Q: What does rev-vdW-DF2 give for CdGeSe2 [I4/mcm] (at the lattice parameters of CdGeS2)?
A: The mean NN distance is 2.582 Å and the mean bond length between the Se site and its 2 nearest neighbours is 2.465 Å.

Q: What does MACE-MPA-0 (machine-learned potential) give for In2CdGeO6 [P-6m2] (remark: without LO-TO splitting)?
A: The maximum zone-center phonon frequency (no LO-TO splitting) is 724 cm-1.

Task: estimate the PBEsol result for ordered Sn0.5Si0.5O2 [P-42_1m] (remark: doubtful: it includes the strain energy of another functional's geometry).
Answer: E_form -2.1 eV/atom

Task: estimate the r2SCAN result for an isolated sheet of Bi2Te2Se (in-plane ε_xx = ε_yy = +1.5%).
Answer: directional harmonic mean hole mass ⟨1/m_h*⟩⁻¹ 0.673 mₑ, strain energy 3.413 meV atom⁻¹ and mean in-plane 2D stress (positive = tensile) 1.150 N/m

Q: What does HSEsol give for Sm2S3 [Pnma]?
A: The maximum local spin moment is 5.040 Bohr magnetons.

Q: What does LDA give for the calcium manganese oxide Ca3MnO4 [P4/mmm] (remark: not the ground state)?
A: The total magnetic moment per atom is 0.6 Bohr magnetons per atom.

Q: What does LDA give for the barium lead zirconium oxide BaPbZr2O6 [I-42m] (remark: doubtful: it includes the strain energy of another functional's geometry)?
A: The E_form is -3.3 eV/atom.

Task: estimate the bond-order (force field) result for ordered CdTe0.75Se0.25 [P-43m] ([001], [110] shear strain component = +1.8%).
Answer: strain energy 0.712 meV atom⁻¹ and shearing stress (τ) 0.393 GPa